Simulation summary

[r2SCAN+D3(BJ)] tetragonal VCu2S4 in P-42m, +2.4% biaxial strain in the (001) plane, other dimensions held (remark: without LO-TO splitting): highest-frequency Γ mode without LO–TO splitting = 464 1/cm
[HSE06] trigonal In3Ba3Ge2SbO14 in P321: computed energy gap = 4.27 eV